First-principles data

Compound & Space group & Case & Functional & Adsorption energy of F by BEEF-vdW [eV] \\
\hline
C$_{3}$Pt$_{2}$Ti$_{4}$ (0001) & P-3m1, No. 164 & slab: large & BEEF-vdW, on RPBE's structures & 0.56 \\